r²SCAN run on Mg₃PtAl₃Ge₂ (P-62m), (10-10) slab, d_slab = 5.8 Å (remark: doubtful) finished: work function φ = 4.2 eV
LDA+U run on WTi₂O₆, (10-10) thin film, ≈13-Å-thick layer with the outermost Ti substituted by Nb, indices in the ordered crystal's lattice basis finished: work function φ = 3.8 eV
GGA-PBEsol run on MnNi₃Ga₂ (P-3m1), (10-10) slab, d_slab = 14.0 Å finished: work function φ = 4.8 eV
vdW-DF-cx run on Nb₃MoRu (Cmcm), (001) slab, d_slab = 9.0 Å finished: work function φ = 4.1 eV
GAM run on WPd₃Cu₂ (P4/mmm), (110) slab, d_slab = 7.8 Å finished: work function φ = 4.5 eV
HISS run on NbRhCuIn (F-43m), (110) slab, d_slab = 6.7 Å finished: work function φ = 4.5 eV
MS0 run on BaNiSb (P213), (110) surface, 9.7 Å film finished: work function φ = 2.4 eV
PBEsol+SOC run on Co₃AuSn₂ (P-3m1), (10-10) slab, d_slab = 7.5 Å finished: work function φ = 4.6 eV
MVS run on Ca₂PtAu (Amm2), (010) slab, d_slab = 3.9 Å finished: work function φ = 2.6 eV
MGGAC run on ZrWSi (Pnma), (001) slab, d_slab = 8.2 Å finished: work function φ = 4.3 eV
HSEsol run on CaNi₄Sn₂ (I4/mcm), (101) slab, d_slab = 10.9 Å finished: work function φ = 4.0 eV
r²SCAN+SOC run on La₃NTeSe (P2₁/m), (010) slab, d_slab = 8.4 Å finished: work function φ = 2.8 eV
r²SCAN run on Ru₂Rh (P-3m1), (10-11) slab, d_slab = 9.2 Å finished: work function φ = 4.8 eV
HSE run on Ti₂AlC (R3m), (11-20) slab, d_slab = 4.5 Å finished: work function φ = 3.5 eV
GGA-PBEsol run on TaSe₄ (P4/mcc), (110) slab, d_slab = 8.3 Å finished: work function φ = 4.1 eV
HSE run on BaPb₃ (R-3m), (0001) slab, d_slab = 22.9 Å finished: work function φ = 3.1 eV
r²SCAN+D3(BJ) run on TiSTe (R-3m), free-standing 2D crystal, layer count 3 (remark: doubtful) finished: work function φ = 4.7 eV
HISS run on HfRhSi, (100) thin film, roughly 13 Å in thickness, outermost Hf sites occupied by Zr finished: work function φ = 2.6 eV
HSE run on ScAgSn (P6₃mc), (10-10) slab, d_slab = 7.9 Å finished: work function φ = 4.4 eV
r²SCAN run on Ni₃Cu (Imm2), (100) slab, d_slab = 3.7 Å finished: work function φ = 4.4 eV
r²SCAN run on HfCo2B2 (I4/mmm), (100) surface, 5.1 Å film finished: work function φ = 4.6 eV
N12 run on CaLa2Zn (Immm), (001) surface, 6.1 Å film finished: work function φ = 2.4 eV
r²SCAN+rVV10 run on CaNiIn₄ (Cmcm), (110) slab, d_slab = 12.7 Å finished: work function φ = 3.8 eV
GGA-PBEsol run on Y₈IrZn₂ (C2/m), (100) slab, d_slab = 8.4 Å finished: work function φ = 3.3 eV
GGA-PBEsol run on Cu₂SiSe₄ (I-42m), (101) slab, d_slab = 14.2 Å finished: work function φ = 5.4 eV
HSEsol run on Ta₄N₅, (100) thin film, with a thickness of about 14 Å finished: work function φ = 3.0 eV
SG4 run on Co₅NiAl₆ (P2/m), (100) slab, d_slab = 18.0 Å finished: work function φ = 4.8 eV
HSE run on RuTlOCl4, neutral Cl vacancy in a sheet, 28-atom cell (remark: doubtful) finished: work function φ = 7.1 eV
r²SCAN run on Zr₂AuGe₂ (P4/mbm), (100) slab, d_slab = 3.4 Å finished: work function φ = 4.7 eV
HSE run on Fe₂Co₂Ni (I4mm), (100) slab, d_slab = 6.1 Å (remark: doubtful: the run may have ended in a false, metastable or unconverged electronic or spin state) finished: work function φ = 4.0 eV
r²SCAN run on RuWO₅ (Pmma), (110) slab, d_slab = 4.0 Å finished: work function φ = 5.4 eV
r²SCAN run on RuRhPtAl₃ (Amm2), (010) slab, d_slab = 8.3 Å finished: work function φ = 4.9 eV